Computed values

At the r2SCAN+rVV10 level, a surface Rh atom (bonded to 9 Rh, and to Br of the adsorbate; 0.1 Å above the adsorbate-free surface's top heavy atom) beside intact adsorbed HBr on bare Rh(111) slab (1.01 nm⁻² coverage) (remark: at best metastable, as a reacted form is lower) shows a r(Rh-Rh) of 2.70 angstrom and a Rh–Br bond length to the adsorbate of 2.57 angstrom.